At the SevenNet-0 (machine-learned potential) level, IrCoSi2(001) in #4 (13.9 Å thin film) shows a surface energy of 0.7 J/m².
At the PET-OMat-S (machine-learned potential) level, the (100) surface of LuNi2B2C in I4/mmm (6.8 Å film) shows a surface energy of 2.1 J/m².
At the GGA-PBEsol level, TiN(110) (4.5 Å thin film) shows a surface energy of 3.1 J/m².
According to GGA-PBE, the (110) surface of TiSnS4 in Imma (10.0 Å film) (remark: doubtful: it includes the strain energy of another functional's geometry) has a surface energy of 0.2 J/m².
According to r2SCAN+rVV10, YScInN3(010) in #44 (7.0 Å thin film) (remark: doubtful: it includes the strain energy of another functional's geometry) has a surface energy of 1.3 J/m².
At the MACE-MPA-0 (machine-learned potential) level, W3Mo4(110) in #12 (8.6 Å thin film) shows a surface energy of 3.2 J/m².
According to GGA-PBEsol, Mn3Ir(10-10) in #194 (13.4 Å thin film) (remark: doubtful: it includes the strain energy of another functional's geometry) has a surface energy of 3.1 J/m².
At the SevenNet-l3i5 (machine-learned potential) level, Au3Zn(111) in #221 (4.6 Å thin film) shows a surface energy of 0.6 J/m².
According to GGA-PBEsol, hexagonal CdSe(11-20) (8.6 Å thin film) has a surface energy of 0.3 J/m².
According to r²SCAN, YSc2In2N5(100) in #12 (9.4 Å thin film) has a surface energy of 2.4 J/m².
According to PET-OMat-S (machine-learned potential), PrCoMnSi2(100) in #119 (4.0 Å thin film) has a surface energy of 1.6 J/m².
According to revPBE, scheelite-type HfGeO4(001) (10.6 Å thin film) (remark: doubtful: it includes the strain energy of another functional's geometry) has a surface energy of 0.8 J/m².
At the GGA-PBE level, the (11-20) surface of NaLiAl2S4 in P3m1 (3.8 Å film) shows a surface energy of 0.0 J/m².
At the PW91 level, CdTe(110) (9.3 Å thin film) (remark: doubtful: it includes the strain energy of another functional's geometry) shows a surface energy of 0.2 J/m².
At the EAM (force field) level, the (0001) surface of hcp Fe in P63/mmc (5.8 Å film) shows a surface energy of 2.3 J/m². In experiments on Fe (Im-3m), the mean surface energy is 2 J/m² (rounded value).
According to DFT-LDA, Pb2TiSnO6(010) in #38 (8.0 Å thin film) (remark: doubtful: it includes the strain energy of another functional's geometry) has a surface energy of 0.8 J/m².
According to DFT-LDA, the (001) surface of MnMoO4 in P2/c (7.1 Å film) (remark: not the ground state) has a surface energy of 1.5 J/m².
At the MACE-MPA-0 (machine-learned potential) level, Al2GaAs3(11-20) in #156 (8.0 Å thin film) shows a surface energy of 0.6 J/m².
At the GGA-PBEsol level, ZrTiO4(100) in #119 (3.9 Å thin film) shows a surface energy of 0.7 J/m².
According to GGA-PBE, MgZnO2(110) in #123 (4.3 Å thin film) has a surface energy of 0.7 J/m².
At the r²SCAN level, pyrite IrO2(001) (4.9 Å thin film) shows a surface energy of 2.0 J/m².
According to GGA-PBEsol, the (010) surface of GaAlN2 in Pmc21 (16.3 Å film) has a surface energy of 1.8 J/m².
According to r2SCAN+rVV10, the (100) surface of HfTiO4 in C2 (9.7 Å film) (remark: doubtful: it includes the strain energy of another functional's geometry) has a surface energy of 1.3 J/m².
According to PET-MAD-S 1.6 (machine-learned potential), IrPtSi2(010) in #11 (7.2 Å thin film) has a surface energy of 1.9 J/m².